Cu2O [Pn-3m], +1.5% biaxial strain in the (001) plane
functional: rigid-ion Morse (force field)
strain energy per atom: -0.478 meV atom⁻¹
⟨σ$_{∥}$⟩ (tension positive): -0.406 GPa

tetragonal strontium dicarbide [I4/mmm], -1.5% uniaxial strain along [110]
functional: PBEsol+D4
strain energy per atom: 1.390 meV atom⁻¹
longitudinal stress in uniaxial tension (+) or compression (−): -1.688 GPa

ZrNbO$_{4}$ [P4/mmm], +3.38% shear strain between [110] and [001]
functional: MACE-MPA-0 (machine-learned potential)
strain energy per atom: 1.536 meV atom⁻¹
shearing stress: 1.315 GPa

Sn$_{2}$GeSe$_{3}$ [P-3m1], +1.5% shear strain between [11-20] and [0001]
functional: PET-MAD-S 1.6 (machine-learned potential)
strain energy per atom: 0.833 meV atom⁻¹
shearing stress: 0.672 GPa